DFT results

gaseous Si(OMe)2(StBu), name: (tert-butanethiolato)dimethoxosilicon by ωB97M-V//ωB97X-D3(BJ) (remark: not checked against measurements) -> adiabatic electron affinity EA_ad 1.87 eV